Calculated properties

## MnCr2GeS6 in R3, No. 146, R3 chemical order, 25% hetero-pairs
r2SCAN results
V/N: 17.9 Å³/atom

## P2SSe2 in C2/m, at 0.5 GPa
PET-OMat-S+D3(BJ) (machine-learned potential) results
V/N: 20.3 Å³/atom